[GGA-PBEsol] TaAgNiCu (I-4m2, tetragonal): DOS near EF (about ±0.2 eV) = 1.020 states/eV per atom, average electron speed at the Fermi level = 1.872 10⁵ m/s, isotropically averaged Drude plasma energy = 3.050 eV, basal-plane Drude plasma energy ħω_p = 3.245 eV, ħω_p,c = 2.616 eV, mean ρ0 × λ over crystal directions = 13.98 10⁻¹⁶ Ω m²
[N12] Ti3SiGe4 (Amm2, orthorhombic), on the lattice of Sn3SiGe4: DOS near EF (about ±0.2 eV) = 0.950 states/eV per atom